Task: estimate the PBE result for the (001) facet of fcc In (9.5 Å thick film).
Answer: WF 3.86 eV
Measurements on In (I4/mmm) find a work function of 4.09 eV (polycrystal, photoelectric effect).

Q: What does PBE+D3(BJ) give for a sheet of YNbSe4 (space group P2/m) (1L)?
A: The WF is 5.68 eV.

Task: estimate the LDA result for a (101) film of Ta2Si (approx. thickness 10 Å, Pb instead of the outermost Si).
Answer: WF 4.10 eV

Q: What does AM05 give for the (110) facet of L10 MnGa (space group P4/mmm) (7.7 Å thick film)?
A: The WF is 4.33 eV.

Task: estimate the HSEsol result for vanadium at the Hf position in a sheet of HfSTe (+2% in-plane biaxial strain, 25% V doping) (remark: doubtful).
Answer: WF 5.82 eV

Q: What does PBEsol give for the (11-20) facet of CaAl2Si2 (space group P-3m1) (6.2 Å thick film)?
A: The WF is 4.22 eV.

Q: What does rev-vdW-DF2 give for the (110) facet of rock-salt ZrN (9.7 Å thick film)?
A: The WF is 3.06 eV.
Experimentally, ZrN (Fm-3m) has a work function of 3.9 eV.

Q: What does PBEsol give for the (100) facet of ordered CoGe0.5Si0.5 (space group P21) (8.9 Å thick film)?
A: The WF is 4.59 eV.

Task: estimate the LDA result for a sheet of HfSeTe (space group P3m1) (2 monolayers) (remark: doubtful).
Answer: WF 5.15 eV

Q: What does LDA give for the (100) facet of YSc5N6 (space group C2/m) (4.8 Å thick film)?
A: The WF is 3.52 eV.

Task: estimate the PBE+D3(BJ) result for a sheet of ScSbSeTe2 (space group R3m) (3 layers) (remark: doubtful).
Answer: WF 5.68 eV

Task: estimate the PW91 result for the (001) facet of rock-salt InN (11.8 Å thick film).
Answer: WF 4.35 eV